DFT results

Y2ZrZn3 (#164), neutral Zr_{Zn} (8-fold site), pure-element reservoirs, 36-atom supercell / MACE-MPA-0 (machine-learned potential) (remark: doubtful) / defect formation energy: 1.45 eV
Pb6S3Se2Te (P-3m1), neutral Se-on-S antisite (site 2 of 2), 36-atom cell, from the pure elements / HSE06 hybrid DFT / defect formation energy: -0.07 eV